Simulation summary

a single Ti adatom at a close-packed step of Rh(100) by RPBE (remark: the same calculation in r2SCAN+rVV10 missed its lab check on barriers) → Ea for hopping on the upper terrace 0.696 eV, Ed for hopping along the lower side of the step edge 0.645 eV, hopping barrier for interlayer transport down the step, measured from the upper-edge site 1.191 eV, Ehrlich–Schwoebel barrier for hopping (step-descent saddle energy minus terrace saddle energy) 0.726 eV, interlayer diffusion barrier by the exchange (push-out) mechanism, from the upper step edge 0.657 eV, additional step-edge barrier for exchange descent, taken as descent saddle energy minus terrace saddle energy 0.191 eV
polar orthorhombic (Pca21) Hf0.25Zr0.75O2 with Gd on 6.25% of the cation sites and compensating vacancies on 1.56% of the O sites, stress-free, one quasi-random Zr23Hf7Gd2O63 cell, single domain, axis 1 the long one and 3 along the polarization as counted from fluorite by DFT-r2SCAN (remark: not checked against measurements) → piezoelectric charge constant d33 -1.9 pm/V, piezoelectric charge constant d31 -3.0 pm/V, piezoelectric charge constant d32 -2.9 pm/V, piezoelectric charge constant d15 -3.5 pm/V, piezoelectric charge constant d24 8.0 pm/V, d33,f (clamped film, along c) -3.77 pm/V